Task: estimate the r²SCAN ΔSCF result for a Zn atom (neighbours O at 1.85, 1.94, 2.06 and 2.08 Å; nearest metal In at 2.98 Å) in amorphous InGaZnO4 (cooled at 3 K/ps) (defect-free, quenched sample 7) (remark: not checked against measurements; a learned potential made the glass).
Answer: Zn 2p BE shift vs. mean Zn BE of the defect-free film 0.34 eV